Computed values

RPBE gives Ti replacing Si at the Σ = 5 (310)[001] symmetrical tilt grain boundary in C1 (fluorite) CoSi2 (solute coverage 1.12 atoms/nm²) (remark: not checked against measurements; a lower structure may exist) a segregation energy from the same sort of site in bulk CoSi2 (negative if bound) (most stable site) of -1.10 eV.